First-principles data

| compound | symmetry | system | method | remark | result |
|---|---|---|---|---|---|
| W2MoN3 | Imm2 | Imm2 order with 42% unlike pairs | DFT-LDA | doubtful: it includes the strain energy of another functional's geometry | heat of formation -0.83 eV/atom |
| SbGa7PAs7 | Cm | - | GGA-PBE | - | average nearest-neighbor distance at the 4-coordinate Sb site 2.763 angstrom |
| SnSi3Ge4 | P3m1 | - | DFT-LDA | - | lattice parameter along the a axis 3.967 angstrom; lattice parameter c 13.14 angstrom; density ρ 4.576 g cm⁻³; mean nearest-neighbour distance 2.413 angstrom; shortest bond length from Sn to its first coordination sphere 2.529 angstrom; maximum first-shell Sn–neighbour separation r_max 2.575 angstrom |
| Sc2ZrAs2S2 | Pmmm | +3% biaxial strain in the (010) plane, other dimensions held | GGA-PBEsol | - | N(E) within ~0.2 eV of E_F 0.413 states/eV per atom; elastic strain energy 26.54 meV per atom; direction-averaged in-plane stress σ_ip (positive for tension) 6.442 GPa |
| ZrGeO4 | P4/mmm | - | GGA-PBEsol | - | heat of formation -2.18 eV/atom |
| ordered In0.5Ga0.5As | P-4m2 | on the lattice of InGaP2 | r²SCAN | without LO-TO splitting | maximum zone-center phonon frequency (no LO-TO splitting) 284 cm^-1 |
| NiVO3 | Cmcm | - | r²SCAN | - | highest spin magnetic moment among all atomic sites 1.652 μ_B |
| HfZr3O8 | C2/c | - | GGA-PBEsol | - | relative energy vs. P-4m2 ordering -0.169 meV per atom |
| Y2AlN3 | C2/m | on the lattice of Sc2AlN3 | GGA-PBE | - | G_H 173.4 GPa; isotropic Young's modulus in the Voigt–Reuss–Hill (VRH) scheme 447.7 GPa; polycrystalline Poisson's ratio ν (Hill average) 0.291; longitudinal sound speed in the polycrystalline material 9.566 km s⁻¹; v_t (polycrystal) 5.191 km s⁻¹; Debye temperature derived from elastic moduli 784.6 K |
| ordered Mg0.25Hg0.75O | P3m1 | - | GGA-PBEsol | - | heat of formation -0.79 eV/atom |
| Ca4GaSb | R-3m | - | DFT-LDA | - | average volume per atom 31.4 Å3/atom |
| CaCH2S3Cl | C2/m | - | BLYP | - | calculated band gap E_g 0.48 eV |
| RuNb3O8 | Immm | - | MACE-MPA-0 (machine-learned potential) | - | compression modulus 223 GPa |
| AuInTe2 | P3m1 | - | DFT-LDA | - | average volume per atom 31.7 Å3/atom |
| HfVSe4 | - | sheet | DFT-LDA | - | N(E) within ~0.2 eV of E_F 0.554 states/eV per atom; spin polarisation near the Fermi level 52.78 %; highest spin magnetic moment among all atomic sites 0.889 μ_B |
| In3Al2GaSe6 | - | sheet, +1.5% biaxial strain in its plane | PBE0@PBE | doubtful | ionization potential (IP) 6.95 eV |
| B3Sb2As | Imm2 | -1.5% biaxial strain in the (001) plane | GGA-PBEsol | - | lowest zone-centre optic mode frequency (negative when imaginary) 120.0 cm^-1 |
| Ti5Ge3 | P63/mcm | -3% biaxial strain in the (11-20) plane, other dimensions held | GGA-PBEsol | doubtful | elastic strain energy 34.68 meV per atom |
| ThSb2 | P4/nmm | - | r²SCAN | - | N(E) within ~0.2 eV of E_F 0.362 states/eV per atom |
| TaFePt | P-62m | - | GGA-PBE | - | average volume per atom 15.2 Å3/atom |
| MnWSi2 | Amm2 | - | r2SCAN+rVV10 | - | N(E) within ~0.2 eV of E_F 0.562 states/eV per atom; Fermi velocity averaged over the Fermi surface 2.791 10⁵ m/s |
| AgTaW2 | Cmm2 | - | r²SCAN | - | calculated band gap E_g 0.00 eV |
| PbWS3Se | P3m1 | on the lattice of SnWS3Se | rev-vdW-DF2 | - | mean nearest-neighbour distance 2.587 angstrom; average nearest-neighbor distance at the 6-coordinate Pb site 2.736 angstrom |
| ordered Si2.25Ge0.75N4 | P1 | -1.5% biaxial strain in the (100) plane | r²SCAN | - | average volume per atom 10.7 Å3/atom |